ScInO$_3$ (R3c) (+2% biaxial strain in the (0001) plane) was studied in PET-OMAD-S (machine-learned potential), where its strain energy per atom equals 8.768 meV per atom and its average in-plane stress (tensile positive) equals 5.869 GPa.
Within r2SCAN, ordered Ga$_{0.5}$Al$_{0.5}$As$_{0.5}$Sb$_{0.5}$ (P3m1) (-1% uniaxial strain along [1-100]) is found to have a strain energy per atom of 0.820 meV per atom and a σ (uniaxial, tension positive) of -1.017 GPa.
Fe$_4$CoPt$_5$ (P4/mmm) (-2.25% uniaxial strain along [100], other dimensions held) was studied in EAM (force field), where its strain energy per atom equals 6.738 meV per atom and its σ (uniaxial, tension positive) equals -7.557 GPa.
Within PET-MAD-S 1.6 (machine-learned potential), CuSbS$_2$ (Pnma) (+1.8% shear strain between [100] and [001]) is found to have a strain energy per atom of 0.412 meV per atom and a shear stress component of 0.371 GPa.
ordered ZnSn$_{0.5}$Ge$_{0.5}$O$_3$ (R3) (-2.4% biaxial strain in the (0001) plane) was studied in LDA (remark: doubtful), where its strain energy per atom equals 16.51 meV per atom.
SnPbSeTe (R3m) (-2.4% uniaxial strain along [0001]) was studied in rev-vdW-DF2, where its strain energy per atom equals 2.346 meV per atom and its σ (uniaxial, tension positive) equals -0.995 GPa.
Within PET-OMAD-S (machine-learned potential), YSc2InN4 (P2/m) (+2.4% biaxial strain in the (001) plane) is found to have a strain energy per atom of 16.31 meV per atom and an average in-plane stress (tensile positive) of 8.717 GPa.
Fe$_6$CoPt (P4/mmm) (+1% biaxial strain in the (001) plane) was studied in PET-OMat-S (machine-learned potential), where its strain energy per atom equals 1.277 meV per atom and its average in-plane stress (tensile positive) equals 1.677 GPa.
Within GFN1-xTB (tight binding), Al$_3$P$_2$As (P3m1) (+2.25% shear strain between [1-100] and [11-20]) is found to have a strain energy per atom of 1.299 meV per atom and a shear stress component of 0.862 GPa.
Within PBE, a free-standing 2D crystal of ordered Sn$_{0.75}$Ge$_{0.25}$S$_2$ (+2% uniaxial strain along a shortest lattice vector) is found to have a strain energy per atom of 3.050 meV per atom and a uniaxial stress as force per unit width (positive for tension) of 1.225 N/m.
Co$_3$O$_4$ (Fd-3m) (-4.5% biaxial strain in the (001) plane) was studied in PET-OMat-S (machine-learned potential), where its strain energy per atom equals 28.78 meV per atom and its average in-plane stress (tensile positive) equals -11.60 GPa.
pre-perovskite PbTiO$_3$ (I4/m) (-3% biaxial strain in the (001) plane) was studied in PET-OMat-S (machine-learned potential), where its strain energy per atom equals 7.036 meV per atom and its average in-plane stress (tensile positive) equals -2.546 GPa.
Within PET-MAD-S 1.6 (machine-learned potential), δ1-MoN (+2.4% biaxial strain in the (0001) plane) is found to have a strain energy per atom of 17.23 meV per atom and an average in-plane stress (tensile positive) of 11.15 GPa.
ordered Hf$_{0.5}$Ti$_{0.5}$O$_2$ (Pmmm) (+2% biaxial strain in the (001) plane) was studied in PET-MAD-S 1.6 (machine-learned potential), where its strain energy per atom equals 16.25 meV per atom and its average in-plane stress (tensile positive) equals 10.90 GPa.
Within r2SCAN, ordered Ge$_{0.75}$Si$_{1.25}$C (Pm) (-0.8% biaxial strain in the (100) plane) (remark: doubtful) is found to have a strain energy per atom of 1.236 meV per atom.
Within PBEsol, PbZnO$_2$ (P4/nmm) (+2% biaxial strain in the (001) plane) is found to have a strain energy per atom of 8.645 meV per atom and an average in-plane stress (tensile positive) of 4.068 GPa.